Simulation summary

tetragonal CaIrPtGe2 in P4/nmm
functional: DFT (r2SCAN)
per-atom electron population of the occupied Ge(4p) states: 3.0
DOS-weighted average of E − EF over occupied Ge 4p states: -4.06 eV

monoclinic Ba6Sr3In in P21/m
functional: DFT (r2SCAN)
per-atom electron population of the occupied Ba(5p) states: 6.0
DOS-weighted average of E − EF over occupied Ba 5p states: -14.67 eV
per-atom electron population of the occupied In(5s) states: 1.8
DOS-weighted average of E − EF over occupied In 5s states: -4.96 eV
per-atom electron population of the occupied In(5p) states: 3.3
DOS-weighted average of E − EF over occupied In 5p states: -0.83 eV

Au8Ga2Ge in C2/m
functional: DFT (r2SCAN)
per-atom electron population of the occupied Au(5d) states: 9.7
DOS-weighted average of E − EF over occupied Au 5d states: -4.62 eV
per-atom electron population of the occupied Ga(4s) states: 1.4
DOS-weighted average of E − EF over occupied Ga 4s states: -6.54 eV
per-atom electron population of the occupied Ga(4p) states: 2.2
DOS-weighted average of E − EF over occupied Ga 4p states: -4.22 eV

Cs2AgMnSe4 in Fddd
functional: r²SCAN+rVV10
per-atom electron population of the occupied Se(4p) states: 4.7
DOS-weighted average of E − EF over occupied Se 4p states: -2.33 eV

ScTiCuGa in F-43m
functional: DFT (r2SCAN)
per-atom electron population of the occupied Sc(3d) states: 2.0
DOS-weighted average of E − EF over occupied Sc 3d states: -1.85 eV
per-atom electron population of the occupied Ti(3d) states: 2.9
DOS-weighted average of E − EF over occupied Ti 3d states: -1.38 eV
per-atom electron population of the occupied Cu(3d) states: 9.7
DOS-weighted average of E − EF over occupied Cu 3d states: -3.10 eV

cubic Ca3PBr3 in I4132
functional: r²SCAN+rVV10
per-atom electron population of the occupied P(3p) states: 5.0
band center ε_3p − E_VBM of occupied P states: -0.58 eV
per-atom electron population of the occupied Br(4p) states: 5.7
band center ε_4p − E_VBM of occupied Br states: -3.46 eV

tetragonal Ca2Sb in I4/mmm
functional: r²SCAN+rVV10
per-atom electron population of the occupied Sb(5s) states: 1.8
band center ε_5s − E_VBM of occupied Sb states: -9.16 eV
per-atom electron population of the occupied Sb(5p) states: 5.0
band center ε_5p − E_VBM of occupied Sb states: -2.29 eV

monoclinic Ba2GdBiO6 in C2/m
functional: DFT (r2SCAN)
per-atom electron population of the occupied Ba(5p) states: 5.9
band center ε_5p − E_VBM of occupied Ba states: -10.60 eV
per-atom electron population of the occupied Gd(5d) states: 1.4
band center ε_5d − E_VBM of occupied Gd states: -2.15 eV
per-atom electron population of the occupied Gd(4f) states: 7.1
band center ε_4f − E_VBM of occupied Gd states: -1.76 eV

rhombohedral Na2Pt3In in R-3m
functional: DFT (r2SCAN)
per-atom electron population of the occupied Pt(5d) states: 9.1
DOS-weighted average of E − EF over occupied Pt 5d states: -2.74 eV
per-atom electron population of the occupied In(5s) states: 1.3
DOS-weighted average of E − EF over occupied In 5s states: -6.15 eV
per-atom electron population of the occupied In(5p) states: 2.2
DOS-weighted average of E − EF over occupied In 5p states: -3.41 eV

triclinic C8H8O4Zn in P-1
functional: r²SCAN+rVV10
per-atom electron population of the occupied Zn(3d) states: 9.9
band center ε_3d − E_VBM of occupied Zn states: -4.41 eV
per-atom electron population of the occupied H(1s) states: 0.7
band center ε_1s − E_VBM of occupied H states: -4.79 eV
per-atom electron population of the occupied C(2p) states: 2.7
band center ε_2p − E_VBM of occupied C states: -4.59 eV

monoclinic La8In in C2/m
functional: DFT (r2SCAN)
per-atom electron population of the occupied La(5d) states: 2.3
DOS-weighted average of E − EF over occupied La 5d states: -0.91 eV
per-atom electron population of the occupied La(4f) states: 0.1
DOS-weighted average of E − EF over occupied La 4f states: -0.59 eV
per-atom electron population of the occupied In(5s) states: 1.2
DOS-weighted average of E − EF over occupied In 5s states: -5.23 eV

monoclinic RbC4O3SF9 in P21/c
functional: r²SCAN+rVV10
per-atom electron population of the occupied S(3p) states: 1.6
band center ε_3p − E_VBM of occupied S states: -6.16 eV
per-atom electron population of the occupied F(2p) states: 5.2
band center ε_2p − E_VBM of occupied F states: -5.46 eV

triclinic C12H18Cl4N4Zn in P-1
functional: r²SCAN+rVV10
per-atom electron population of the occupied N(2p) states: 3.9
band center ε_2p − E_VBM of occupied N states: -6.28 eV
per-atom electron population of the occupied H(1s) states: 0.6
band center ε_1s − E_VBM of occupied H states: -6.06 eV
per-atom electron population of the occupied Zn(3d) states: 10
band center ε_3d − E_VBM of occupied Zn states: -5.31 eV

rhombohedral NbHPo2 in R3m
functional: r²SCAN+rVV10
per-atom electron population of the occupied Nb(4d) states: 4.3
band center ε_4d − E_VBM of occupied Nb states: -2.58 eV
per-atom electron population of the occupied H(1s) states: 1.1
band center ε_1s − E_VBM of occupied H states: -5.60 eV
per-atom electron population of the occupied Po(6p) states: 4.1
band center ε_6p − E_VBM of occupied Po states: -2.61 eV

rhombohedral ordered YGa1.5Al1.5 in R-3m
functional: DFT (r2SCAN)
per-atom electron population of the occupied Al(3p) states: 2.1
DOS-weighted average of E − EF over occupied Al 3p states: -3.37 eV

LaSc2Pd9 in P4/mmm
functional: DFT (r2SCAN)
per-atom electron population of the occupied La(5d) states: 2.2
DOS-weighted average of E − EF over occupied La 5d states: -2.96 eV
per-atom electron population of the occupied La(4f) states: 0.3
DOS-weighted average of E − EF over occupied La 4f states: -2.47 eV
per-atom electron population of the occupied Sc(3d) states: 1.7
DOS-weighted average of E − EF over occupied Sc 3d states: -2.57 eV